Computed values

r2SCAN+D3(BJ) predicts that Li3Pb intermetallic (#225) (under an applied pressure of 3 GPa) has a mean density of states in a window of roughly ±0.2 eV centred on EF of 0.277 states/eV per atom and a Fermi-surface average of vF of 9.323 10⁵ m/s. r²SCAN gives gamma′-Co4N ((111) biaxial strain, ε = -1.5%) an atomic volume of 10.1 Å³ per atom.